Calculated properties

| Formula | Symmetry | System | Method | Remark | Result |
|---|---|---|---|---|---|
| silyl-transfer reaction CuCl + Si2H6 → Cu(SiH3) + SiH3Cl in the gas phase | - | - | transition-state theory with Eckart tunneling on PW6B95-D3(BJ)//ωB97X-D3(BJ) | not checked against measurements; overstated, as the saddle lies below the reactants | log10(k_∞/cm³ molecule⁻¹ s⁻¹) at 100 °C -9.9; log10(k_∞/cm³ molecule⁻¹ s⁻¹) at 200 °C -10.5; log10(k_∞/cm³ molecule⁻¹ s⁻¹) at 300 °C -10.9; log10(k_∞/cm³ molecule⁻¹ s⁻¹) at 400 °C -11.1 |
| the gas-phase reaction MoOI3 → MoOI2 + I | - | - | ωB97M-V//PBE0-D3(BJ) | not checked against measurements; unsure, as CCSD(T) disagrees | molar enthalpy of reaction at 298 K 178.2 kJ/mol |
| amorphous indium gallium zinc oxide with an atomic ratio of In:Ga:Zn = 3:1:1 | - | O atom (bonded to 3 In; 2.66 Å from the defect) at an O vacancy holding one H (charge -1; as H on metal; the missing O was bonded to 3 In; nearest metals In at 1.8 Å, In at 2.0 Å, In at 2.5 Å, Zn at 2.6 Å and In at 3.6 Å) | r²SCAN | such values missed their lab check; a learned potential made the glass; metals trap two of the electrons, and in HSE06 such forms are almost never as stable as charge +1 | C_Q(¹⁷O) 5.16 MHz; quadrupolar asymmetry 0.28 |
| amorphous indium gallium zinc oxide with an atomic ratio of In:Ga:Zn = 2:1:1 | - | In atom (neighbours O at 2.08, 2.09, 2.12, 2.17 and 2.22 Å; nearest metal Zn at 3.02 Å; 2.47 Å from the defect) at an O vacancy (charge +2; the missing O was bonded to 2 In and 2 Ga; nearest metals In at 2.2 Å, In at 2.5 Å, Ga at 2.5 Å, Ga at 2.6 Å and In at 3.0 Å) | r²SCAN | not checked against measurements; a learned potential made the glass; includes a lasting rearrangement of the glass; without the cell's charged background, about 0.2 eV higher per unit of positive charge; with the core hole its sign may differ | In 1s binding energy shift in the initial-state approximation, relative to the In mean in the pristine film 0.18 eV; In 1s binding energy shift without final-state effects, relative to the same atom in the absence of the defect 0.49 eV |
| amorphous indium gallium zinc oxide (In:Ga:Zn = 10:1:1 in atomic ratio) with interstitial hydrogen | - | - | HISS | a learned potential made the glass; not checked against measurements; some of its traps are shallow in r2SCAN, and may ionise in a larger cell | standard deviation of the (+1/-1) charge transition level over sites 0.28 eV; std. dev. of ε(+1/-1) across sites, each charge state taken after any hop to lower energy 0.24 eV |
| amorphous indium gallium zinc oxide with an atomic ratio of In:Ga:Zn = 1:2:1 | - | In atom (bonded to 6 O at 2.05 to 2.49 Å), defect-free, melt-quenched sample 4 | r2SCAN with semicore states | such values missed their lab check, which had only other elements; a learned potential made the glass | C_Q (e²qQ/h) of ¹¹⁵In 238 MHz |
| W_4 on single-layer WSe2 | - | minimum-energy surface-parallel geometry | r2SCAN+rVV10 | - | d_min(W-W) in the cluster 2.32 Å; shortest distance to a surface Se atom 2.53 Å; net Bader charge of the cluster 0.76 e; Hirshfeld-partitioned net spin moment on the supported cluster 1.2 μ_B; adhesion energy relative to the free cluster frozen in its supported geometry (positive = bound) 2.87 eV |
| tetragonal TiAl3 | #139 | vacancy-mediated migration of gallium, Al-site substitutional–vacancy pair, vacancy also on the Al site | RPBE on r2SCAN geometries | the same calculation in r2SCAN missed its lab check; an upper bound | diffusion activation energy at constant vacancy concentration 0.84 eV |
| first transition state in the aqueous cleavage of the Si-Si bond of SiH2(OH)-SiF3 (a cluster model of silicon) by HF2⁻ | - | 3 further explicit waters, etchant at 1 mol/L, associative path; at this point: Si-F forms | ωB97M-V/SMD//B3LYP-D4 | - | Wiberg bond order between the central Si and the leaving Si 0.86; intrinsic atomic orbital (IAO) charge on the Si center 0.87 e; intrinsic atomic orbital (IAO) charge of the departing silicon 1.60 e; WBI of the forming Si–F bond 0.10 |
| beta-Si3N4 | - | C_Si–Al_Si complex, charge 0, spin 1/2, about C1 symmetry, nucleus: Al with 4 N at 1.81 to 1.93 Å, part of the defect, 3.33 Å from the atom with the most spin | PBEsol on HSE06 geometries | - | ²⁷Al C_Q 5.30 MHz; site spin magnetisation (Voronoi-cell integration) 0.001 electrons |
| sulfur impurity at the Σ5 (210)[001] symmetric tilt boundary in fcc copper | - | solute in place of Cu, solute density per area 3.5 nm⁻² | LAK + Landauer transport | the same calculation in r2SCAN missed its lab check on pure metals' clean boundaries | solute contribution to the specific grain boundary resistance 0.54 fΩ m²; RA product 0.686 fΩ m²; mean probability of electron backscattering at the interface 44.2 %; Landauer conductance divided by cross-sectional area 0.6443 ×10¹⁵ S/m² |
| Ge (Fd-3m) with Sn on 0.781% of the Ge sites (3.4×10²⁰ cm⁻³) | - | periodic array of neutral dopants, at the undoped r2SCAN lattice, no spin-orbit coupling, conduction band edge taken at L | HSE06 on r2SCAN geometries | not checked against measurements | no. of free carriers per dopant (host conduction or valence band) 0.00 |